crystal, space group, system, method, result
Al6AsP5, Cm, -2% uniaxial strain along [001], PBEsol, average electron effective mass 0.32 mₑ
Ba2LuBiO6, No. 12, -, PBEsol, computed band gap 1.7 eV